Within RPBE on rescaled rev-vdW-DF2 geometries, a substitutional Zr atom in the top layer of W(110) (remark: the same calculation in rev-vdW-DF2 missed its lab check on pure metals) is found to have a substitution energy (Zr taken from solid Zr, W returned to solid W) of -1.12 eV and a segregation energy (from the like site 4.4 Å deep, negative if this site is favored) of -1.13 eV. Within r²SCAN ΔSCF on r²SCAN+rVV10 geometries, a surface O atom (bonded to 3 Hf, and to Al of the adsorbate; 2.5 Å below the adsorbate-free surface's top heavy atom) beside intact adsorbed AlHMe2 on amorphous HfO2 with 6.7 OH groups/nm² (0.84 nm⁻² coverage) (remark: its lab check passed, but had no case like this; one small patch, and a learned potential made the glass) is found to have a core-level O 1s binding energy (from the vacuum level of the adsorbate-free surface, calibrated to one measured line) of 535.11 eV, a core-level O 1s binding-energy shift (relative to the substrate's own line) of 0.76 eV, an initial-state part of the O 1s shift (relative to the substrate's own line) of 0.58 eV and a final-state (screening) part of the O 1s shift (relative to the substrate's own line) of 0.18 eV. Within r²SCAN+rVV10 with HSE06 band edges, a zirconium-for-gallium substitution (Zr_Ga) in tetragonal GaAlSb2 (space group P-4m2) (ordered alloy, chemical potentials referenced to the elemental phases) (remark: not checked against measurements) is found to have a formation energy with Fermi level in mid gap of 1.03 eV and a most stable charge with Fermi level in mid gap of 1 e. A sodium-for-indium substitution (Na_In) in rhombohedral ZnInGaO4 (indium gallium zinc oxide) (space group R3m) was studied in DD-RSH-CAM (remark: the host's gap may be too wide), where its transition level above valence band (0/-1) equals 2.07 eV and its transition level below conduction band (0/-1) equals 2.42 eV.